{"formula": "orthorhombic ordered Hf0.25Zr0.25Ti0.5O2", "sg": "Cmm2, orthorhombic", "case": "-0.5% axial strain in the [100] direction", "xc": "MS2", "remark": "doubtful: the result may have an error that comes from the set-up or the analysis", "average electron effective mass [m₀]": 1.31}
{"formula": "SnSeTe", "case": "sheet, +3.6% biaxial strain in its plane", "xc": "DFT-PBEsol", "remark": "without LO-TO splitting", "maximum zone-center phonon frequency (no LO-TO splitting) [cm^-1]": 208}
{"formula": "MgCl2", "sg": "P42/mnm", "xc": "DFT-PBEsol", "density [g cm⁻³]": 2.446, "avg. NN distance r_NN [angstrom]": 2.477, "unit-cell parameter a [angstrom]": 5.911, "c lattice constant [angstrom]": 3.700, "avg. NN distance at the Cl site (3 neighbors) [angstrom]": 2.495, "lab value": "MgCl2 (hexagonal, R-3m): density = 2.325 g/cm³ (observed)"}
{"formula": "hexagonal HfMnIr2B2", "sg": "P-62m, hexagonal", "xc": "DFT-PBE", "V/N [Å³/atom]": 12}